At the DFT-r2SCAN level, Ge2 S1 Se1 Y4 (R3m) shows a density of states within about 0.4 eV of the Fermi level of 0.279 states/eV per atom.
At the DFT-r2SCAN level, Y2Zr2BiSb (Cmmm) shows a density of states within about 0.4 eV of the Fermi level of 0.906 states/eV per atom and an energy relative to the Cmcm order of -0.617 meV/atom.